Task: estimate the GGA-PBE result for the (11-20) surface of GaAlP2 (R3m) (3.9 Å film).
Answer: surface energy σ 0.64 J/m²